| Crystal | Space group | Theory | Remark | E_mix (ref. B2PSb and B2AsSb, both P3m1) [meV/atom] |
|---|---|---|---|---|
| B6AsP2Sb3 | P31m | DFT-HSE06 | doubtful: it includes the strain energy of another functional's geometry | -4.655 |